Crystal, Space group, Case, Functional, Remark, Result
"dissociative electron ionisation of an isolated SnF(OH) molecule giving neutral Sn(OH), F⁺ and 2 outgoing electrons", -, -, B2GP-PLYP-D3(BJ)//ωB97X-D3(BJ), not checked against measurements, thermodynamic energy threshold E_thr at 0 K 22.67 eV
amorphous Al2O3 with 7.2 OH per nm², -, "Cl atom (bonded to Ta) of intact adsorbed TaCl5, coverage 0.90 per nm²", r2SCAN+rVV10, "one small patch, and a learned potential made the glass; the surface is metastable, as it has a lower form; a bond of the surface opens", r(Cl-Ta) 2.37 Å; vertical position with respect to the top non-H surface atom prior to adsorption 1.9 Å
dissociative electron attachment to gas-phase CHFI yielding CHI⁻ + F, -, -, PBE0-D3(BJ)//ωB97X-D3(BJ), not checked against measurements, thermodynamic energy threshold E_thr at 0 K 3.19 eV
CeO₂, Fm3̄m, "fluorite, sheared on the (111) plane in the [112̄] direction, all other stresses relaxed to zero", DFT (r2SCAN), -, "lowest phonon frequency at 17.5% shear strain (small-supercell wavevectors, translational modes excluded, negative if imaginary) 0.39 THz"
non-crystalline In–Ga–Zn oxide with [In]:[Ga]:[Zn] = 1:1:2, -, "O atom (of a hydroxyl; neighbours Ga at 1.94 Å (which has 4 O), Zn at 2.05 Å (4 O), Zn at 2.21 Å (5 O); H at 0.998 Å; 1.0 Å from the defect) at interstitial H (charge +1; as a hydroxyl; nearest metals Ga at 2.4 Å, Zn at 2.5 Å, Zn at 2.6 Å, Zn at 2.8 Å and Ga at 2.9 Å)", r2SCAN with a full core hole, such values missed their lab check; a learned potential made the glass, O K-edge absorption onset shift relative to the same atom without the defect 2.09 eV; O K-edge absorption centroid shift relative to the same atom without the defect 1.01 eV
Al₃Sc, Pm3̄m, phosphorus in an interstitial position (Pᵢ), DFT (r2SCAN), not checked against measurements; a host atom left its site as it relaxed; may not be converged with the cell's size, "formation energy above that of the most favorable P site, at the Al-rich extreme where the formation energy of a native defect falls to zero 1.30 eV; formation energy above that of the most favorable P site, at the Sc-rich extreme where the formation energy of a native defect falls to zero 2.17 eV; formation energy relative to the most stable P site, at the midpoint of the chemical potential range 1.73 eV"
surface reaction RuF₅(ads) + Si(ads) → RuF₄(ads) + SiF(ads) on Ru(0001), -, -, harmonic transition-state theory on optB88-vdW//rev-vdW-DF2, the same calculation in rev-vdW-DF2 missed its lab check on barriers, "log10 k_fwd (s⁻¹ per site, unit coverages) at 200 °C 8.6; log10 k_fwd (s⁻¹ per site, unit coverages) at 300 °C 9.4; log10 k_fwd (s⁻¹ per site, unit coverages) at 400 °C 10.0; log10 of the reverse reaction rate per site in s⁻¹ at unit coverages and 300 °C -6.0"
[Zn(C₂H₃N₃)₂(H₂O)₄]²⁺ dissolved in water, -, "octahedral, singlet, ligand bound by 2 ring N, protonated at ring N ×2; ligand, in any protonation state: 1,2,4-triazole", ωB97M-V/SMD//B3LYP-D4 with no outer waters, -, "IAO charge on Zn 1.55 e; mean intrinsic atomic orbital charge per 1,2,4-triazole ligand 0.15 e; mean q_IAO per H₂O ligand 0.04 e; partial charge on the most positive H atom from intrinsic atomic orbital analysis 0.432 e"
gaseous In(NCO), -, name: (isocyanato)indium, PBE0-D3(BJ)//ωB97X-D3(BJ), not checked against measurements, vertical IP 9.46 eV; adiabatic ionization potential 9.31 eV; E(neutral) − E(anion) with both at the neutral equilibrium geometry 0.57 eV; adiabatic EA 0.67 eV; vertical photodetachment energy of the anion 0.77 eV
zero-bias junction of FE Hf₀.₅Zr₀.₅O₂(001) (Pca2_1) with Ti-terminated TiN(111) on both sides, -, "10 cation layers, ordered alloy, rock-salt TiN strained to match the film, abrupt interfaces, single domain, polarization referenced to cubic fluorite", PBEsol on r2SCAN+rVV10 geometries, the same calculation in HSE06 missed its lab check; the film became distorted at an interface, n-type Schottky barrier with polarisation pointing away from the interface 0.71 eV; Φn (P pointing toward the interface) 0.41 eV; hole barrier Φh at the interface with negative bound polarization charge 3.31 eV; hole Schottky barrier height with polarization pointing toward the interface 3.61 eV
nucleophilic cleavage of the Si–Cl bond in Si(SiH₃)₃–Cl (a cluster model for Si following a halogen etch) by the F⁻ anion in aqueous media, -, "6 additional explicit water molecules, 1 M etchant, associative mechanism", ωB97M-V/SMD//B3LYP-D4, "this method missed its lab check; the change with temperature is unreliable; rough, as its top isn't a saddle", "overall free-energy barrier ΔG‡ (80 °C, largest climb from the reactants or any earlier minimum) 52.0 kJ/mol; log10 of the pseudo-first-order Eyring rate constant per bond in s⁻¹ at 80 °C and 1 mol/L etchant 5.2"
O₂ interstitial in amorphous In-Ga oxide with a cation ratio of In:Ga = 2:1, -, "adjacent to a void, where the charge 0 state is a triplet O₂ molecule with no metal bound to either O, Fermi energy at the conduction band edge, relative to gaseous O₂", HISS, "a learned potential made the glass; not checked against measurements, and a related check on crystals missed; without dispersion; one site in one model; includes a lasting rearrangement of the glass", "defect formation energy, q = -2 0.03 eV"
beta-NbPd3, Pmmn, "r2SCAN structure, axes c < a < b", r2SCAN + Boltzmann transport with a constant mean free path, not checked against measurements, "three-axis-averaged transverse orbital Δρ/ρ(0) at Bℓ = 100 T nm (ℓ the mean free path) 1.6 %; three-axis-averaged transverse orbital Δρ/ρ(0) at Bℓ = 1000 T nm (ℓ the mean free path) 53 %; longitudinal orbital magnetoresistance Δρ/ρ at Bℓ = 100 T nm, averaged over three axes 0.50 %; longitudinal orbital magnetoresistance Δρ/ρ at Bℓ = 1000 T nm, averaged over three axes 8.9 %"
the gas-phase dissociation TaF5(OMe2)⁻ → TaF5⁻ + Me2O, -, -, ωB97M-V//ωB97X-D3(BJ), not checked against measurements, reaction energy for dissociation at 0 K 0.46 eV
α-quartz SiO₂(0001) surface with 9.7 geminal OH groups per nm², -, "etch step (*O)2SiF2 + MeOH(g) → (*O)SiF2(OCH3) + *OH (MeOH breaking the Si-O back bond), in-plane cell area of 1.44 nm²", r2SCAN+rVV10, -, product Si-O bond length (new bond) 1.62 Å; product O-H bond length (new bond) 0.97 Å
amorphous In-Ga-Zn oxide (In:Ga:Zn = 2:1:1), -, "O atom (bonded to 3 In and 1 Ga at 1.97 to 2.17 Å), defect-free, quenched sample 2", LAK on r2SCAN geometries, such values missed their lab check; a learned potential made the glass, ¹⁷O quadrupole coupling C_Q (eQV_zz/h) 2.54 MHz